Computed values

When the reaction CO* → C* + O* on Rh(111) precovered with 6.0 CO per nm² (1.01 nm² cell) is calculated with harmonic transition-state theory on rev-vdW-DF2 (remark: this method missed its lab check on clean surfaces' barriers), the log10 k_fwd (s⁻¹) at 200 °C is -18.8, the log10 k_fwd (s⁻¹) at 300 °C is -13.4, the log10 k_fwd (s⁻¹) at 400 °C is -9.7, the log10 of the site-normalized backward rate constant in s⁻¹ at unit coverages, 300 °C is -0.7 and the log10 of the reactive sticking probability at 300 °C, assuming no blocking by the layer is -13.1.

When the aqueous cleavage of the Si-Cl bond of SiCl2(OH)-Cl by F⁻ (3 further explicit waters, etchant at 1 mol/L, associative path) is calculated with LC-ωPBE-D3(BJ)/SMD//B3LYP-D4 (remark: this method missed its lab check; the change with temperature is unreliable), the log10 of the pseudo-first-order Eyring rate constant per bond in s⁻¹ at 80 °C and 1 mol/L etchant is 5.0.